Simulation summary

Formula; Case; Method; Remark; Result
Co + Rb system (two neutral atoms in free space); lowest-lying state found, measured from the free-atom dissociation limit; scalar-relativistic r²SCAN; "not checked against measurements; r2SCAN's free Co atom has a configuration that isn't the lowest in CCSD(T)"; "potential energy of interaction with the atoms 0.9 Å apart 173.9 eV; potential energy of interaction with the atoms 1 Å apart 104.5 eV; potential energy of interaction with the atoms 1.1 Å apart 64.47 eV; potential energy of interaction with the atoms 1.2 Å apart 40.29 eV; potential energy of interaction with the atoms 1.3 Å apart 25.22 eV; potential energy of interaction with the atoms 1.4 Å apart 15.74 eV"
Mn + Os system (two neutral atoms in free space); lowest-lying state found, measured from the free-atom dissociation limit; scalar-relativistic LDA; not checked against measurements; "potential energy of interaction with the atoms 0.7 Å apart 691.6 eV; potential energy of interaction with the atoms 0.8 Å apart 384.6 eV; potential energy of interaction with the atoms 0.9 Å apart 219.6 eV"
an isolated pair of neutral Sc and Cs atoms; lowest electronic state found, relative to the separate atoms; scalar-relativistic LDA; not checked against measurements; "potential energy of interaction with the atoms 0.6 Å apart 1064.4 eV; potential energy of interaction with the atoms 0.7 Å apart 633.7 eV; potential energy of interaction with the atoms 0.8 Å apart 405.3 eV; potential energy of interaction with the atoms 0.9 Å apart 271.7 eV; potential energy of interaction with the atoms 1 Å apart 185.2 eV; potential energy of interaction with the atoms 1.1 Å apart 125.1 eV"
homonuclear pair of neutral mercury atoms in isolation; lowest-lying state found, measured from the free-atom dissociation limit; scalar-relativistic CCSD(T); not checked against measurements; "potential energy of interaction with the atoms 0.45 Å apart 8314.2 eV; potential energy of interaction with the atoms 0.9 Å apart 629.1 eV; potential energy of interaction with the atoms 1 Å apart 399.5 eV; potential energy of interaction with the atoms 1.1 Å apart 259.9 eV; potential energy of interaction with the atoms 1.2 Å apart 170.6 eV; potential energy of interaction with the atoms 1.3 Å apart 113.7 eV"
Ba + Hg system (two neutral atoms in free space); lowest-lying state found, measured from the free-atom dissociation limit; scalar-relativistic r²SCAN; not checked against measurements; "potential energy of interaction with the atoms 1.5 Å apart 46.58 eV; potential energy of interaction with the atoms 1.6 Å apart 32.11 eV; potential energy of interaction with the atoms 1.8 Å apart 15.68 eV; potential energy of interaction with the atoms 2 Å apart 7.889 eV; potential energy of interaction with the atoms 2.2 Å apart 4.063 eV; potential energy of interaction with the atoms 2.4 Å apart 2.109 eV"
an isolated pair of neutral V and Ag atoms; lowest electronic state found, relative to the separate atoms; scalar-relativistic Hartree-Fock; not checked against measurements; "potential energy of interaction with the atoms 0.6 Å apart 1011.2 eV; potential energy of interaction with the atoms 0.7 Å apart 563.9 eV; potential energy of interaction with the atoms 0.8 Å apart 330.1 eV; potential energy of interaction with the atoms 0.9 Å apart 202.9 eV; potential energy of interaction with the atoms 1 Å apart 129.2 eV; potential energy of interaction with the atoms 1.1 Å apart 84.29 eV"
K + Re system (two neutral atoms in free space); lowest-lying state found, measured from the free-atom dissociation limit; scalar-relativistic LDA; "not checked against measurements; lacks spin-orbit coupling, which matters here"; "potential energy of interaction with the atoms 1 Å apart 138.7 eV; potential energy of interaction with the atoms 1.1 Å apart 88.00 eV; potential energy of interaction with the atoms 1.2 Å apart 56.86 eV; potential energy of interaction with the atoms 1.3 Å apart 37.10 eV; potential energy of interaction with the atoms 1.4 Å apart 24.13 eV; potential energy of interaction with the atoms 1.5 Å apart 15.33 eV"
Ti + Ir system (two neutral atoms in free space); lowest-lying state found, measured from the free-atom dissociation limit; scalar-relativistic LDA; not checked against measurements; "potential energy of interaction with the atoms 0.7 Å apart 671.8 eV; potential energy of interaction with the atoms 0.8 Å apart 380.3 eV; potential energy of interaction with the atoms 0.9 Å apart 219.5 eV"
Zn + Os system (two neutral atoms in free space); lowest-lying state found, measured from the free-atom dissociation limit; scalar-relativistic Hartree-Fock; "not checked against measurements; lacks spin-orbit coupling, which matters here"; "potential energy of interaction with the atoms 1.6 Å apart 13.95 eV; potential energy of interaction with the atoms 1.8 Å apart 6.087 eV; potential energy of interaction with the atoms 2 Å apart 2.571 eV; potential energy of interaction with the atoms 2.2 Å apart 1.086 eV; potential energy of interaction with the atoms 2.4 Å apart 0.558 eV"
Br + Lu system (two neutral atoms in free space); lowest-lying state found, measured from the free-atom dissociation limit; scalar-relativistic LDA; not checked against measurements; "potential energy of interaction with the atoms 1.4 Å apart 33.90 eV; potential energy of interaction with the atoms 1.5 Å apart 20.82 eV; potential energy of interaction with the atoms 1.6 Å apart 11.94 eV; potential energy of interaction with the atoms 1.8 Å apart 1.672 eV; potential energy of interaction with the atoms 2 Å apart -3.055 eV; potential energy of interaction with the atoms 2.2 Å apart -5.030 eV"
Sc + Xe system (two neutral atoms in free space); lowest-lying state found, measured from the free-atom dissociation limit; scalar-relativistic MP2; not checked against measurements; "potential energy of interaction with the atoms 0.9 Å apart 280.3 eV; potential energy of interaction with the atoms 1 Å apart 193.3 eV; potential energy of interaction with the atoms 1.1 Å apart 132.5 eV; potential energy of interaction with the atoms 1.2 Å apart 91.89 eV; potential energy of interaction with the atoms 1.3 Å apart 65.26 eV; potential energy of interaction with the atoms 1.4 Å apart 46.81 eV"
H + Rb system (two neutral atoms in free space); lowest-lying state found, measured from the free-atom dissociation limit; scalar-relativistic CCSD(T); not checked against measurements; "potential energy of interaction with the atoms 0.05 Å apart 7143.5 eV; potential energy of interaction with the atoms 0.07 Å apart 4477.3 eV; potential energy of interaction with the atoms 0.1 Å apart 2630.1 eV; potential energy of interaction with the atoms 0.125 Å apart 1834.7 eV; potential energy of interaction with the atoms 0.15 Å apart 1335.4 eV; potential energy of interaction with the atoms 0.2 Å apart 769.3 eV"
Ar + Cu system (two neutral atoms in free space); lowest-lying state found, measured from the free-atom dissociation limit; scalar-relativistic MP2; not checked against measurements; "potential energy of interaction with the atoms 1.1 Å apart 45.26 eV; potential energy of interaction with the atoms 1.2 Å apart 29.12 eV; potential energy of interaction with the atoms 1.3 Å apart 18.50 eV; potential energy of interaction with the atoms 1.4 Å apart 11.61 eV; potential energy of interaction with the atoms 1.5 Å apart 7.233 eV; potential energy of interaction with the atoms 1.6 Å apart 4.501 eV"
B + Pt system (two neutral atoms in free space); lowest-lying state found, measured from the free-atom dissociation limit; scalar-relativistic MP2; "not checked against measurements; lacks spin-orbit coupling, which matters here"; "potential energy of interaction with the atoms 1.4 Å apart -2.738 eV; potential energy of interaction with the atoms 1.5 Å apart -5.054 eV"
an isolated pair of neutral Al and Cu atoms; lowest electronic state found, relative to the separate atoms; scalar-relativistic r²SCAN; not checked against measurements; "potential energy of interaction with the atoms 1.8 Å apart -0.756 eV; potential energy of interaction with the atoms 2 Å apart -2.015 eV"
Ga + Rb system (two neutral atoms in free space); lowest-lying state found, measured from the free-atom dissociation limit; scalar-relativistic r²SCAN; not checked against measurements; "potential energy of interaction with the atoms 0.6 Å apart 1043.7 eV; potential energy of interaction with the atoms 0.7 Å apart 578.3 eV; potential energy of interaction with the atoms 0.8 Å apart 336.5 eV; potential energy of interaction with the atoms 0.9 Å apart 207.9 eV; potential energy of interaction with the atoms 1 Å apart 134.5 eV; potential energy of interaction with the atoms 1.1 Å apart 89.60 eV"